Computed values

ReB2-type RuB2 was studied in r2SCAN, where its nearest neighbours (B–B) equals 1.85 Å and its nearest neighbours (Ru–B) equals 2.19 Å.
ScZn11Ga intermetallic (C2/m) was studied in r2SCAN, where its nearest neighbours (Zn–Zn) equals 2.52 Å, its nearest neighbours (Zn–Ga) equals 2.56 Å and its nearest neighbours (Sc–Zn) equals 3.06 Å.
Pd6Pt5In (Cmmm) was studied in r2SCAN, where its nearest neighbours (Pd–Pt) equals 2.77 Å, its nearest neighbours (Pt–Pt) equals 2.78 Å and its nearest neighbours (Pd–In) equals 2.79 Å.
Within r2SCAN, MgCuSn intermetallic (P63mc) is found to have a nearest neighbours (Cu–Sn) of 2.66 Å and a nearest neighbours (Mg–Cu) of 2.70 Å.
Zr3Fe2Ga4 intermetallic (C2/m) was studied in r2SCAN, where its nearest neighbours (Fe–Ga) equals 2.43 Å, its nearest neighbours (Zr–Fe) equals 2.83 Å and its nearest neighbours (Zr–Ga) equals 2.85 Å.
Within r2SCAN, the niobium gallium carbide Nb3Ga2C (P4132) is found to have a nearest neighbours (Nb–C) of 2.21 Å and a nearest neighbours (Ga–Ga) of 2.62 Å.
CoPd3 (P4/mmm) was studied in r2SCAN, where its nearest neighbours (Co–Pd) equals 2.61 Å and its nearest neighbours (Pd–Pd) equals 2.71 Å.
Within r²SCAN+rVV10, Au1 Cl1 Cs4 H2 (P2/m) is found to have a nearest neighbours (Cs–H) of 3.17 Å, a nearest neighbours (Cs–Cl) of 3.45 Å and a nearest neighbours (Cs–Au) of 3.50 Å.